[r²SCAN] MgPtNiAl (F-43m, no. 216): N(E) within ~0.4 eV of E_F = 0.486 states/eV per atom